First-principles data

According to LAK on r2SCAN geometries, a Ga atom (bonded to 4 O at 1.82 to 1.87 Å) (the 3rd highest in coupling of 3 such) in InGaZnO$_{4}$ (amorphous, low density, 5.53 g/cm³) (pristine, quenched model 1) (remark: such values missed their lab check; a learned potential made the glass) has a ⁷¹Ga C_Q of 12.7 MHz.